Calculations on zinc tungstate (P2/c) with r2SCAN0 yield a calculated largest energy gap near the Fermi level of 5.633 eV and a calculated E_LUMO − E_HOMO of 5.633 eV.

With GGA-PBEsol, we obtain for Cs₂LiAgBr₂Cl₂ (Pmm2) a strong-absorption onset (α = 10 μm⁻¹) of 4.207 eV, a 589 nm reflectivity of 10.10 %, an index of refraction at 589 nm of 1.931, an optical constant k at λ = 589 nm of 0.000, an index of refraction at 193 nm of 2.464 and an optical constant k at λ = 193 nm of 0.739.

Calculations on a Sc substitutional on W (Sc_W) (site 2 of 2) in ordered NbWS₃.₅Te₀.₅ (P3m1) (sublattice concentration 1/6) with HSE06+D3(BJ) (remark: doubtful: the cells may differ in a second way, such as a distortion that only some of them made, so their differences needn't come from the stated change) yield a substitutional energy of -0.69 eV.

With SevenNet-l3i5 (machine-learned potential), we obtain for MgNiIn (Pnma) a V/N of 19.1 Å^3/atom.